Computed values

Na3TiF6 (P21/c) / r2SCAN+U / lowest optical vibration at Γ: 51 cm⁻¹